- InGaZnO$_{4}$ in the amorphous phase, O atom (neighbours Ga at 1.88 Å (which has 4 O), Zn at 2.06 Å (6 O), Ga at 2.15 Å (5 O), In at 2.18 Å (5 O)), melt-quench model no. 7, without defects, 1 eV smearing, energy calibration from the experimental ZnO peak position: r2SCAN with half a core hole (remark: not checked against measurements; a learned potential made the glass) peak cross-section of the O K-edge absorption (1st of 5 peaks) 1.12 Mb, peak cross-section of the O K-edge absorption (2nd of 5 peaks) 0.84 Mb, peak cross-section of the O K-edge absorption (3rd of 5 peaks) 0.82 Mb, peak cross-section of the O K-edge absorption (4th of 5 peaks) 0.79 Mb, peak cross-section of the O K-edge absorption (5th of 5 peaks) 0.41 Mb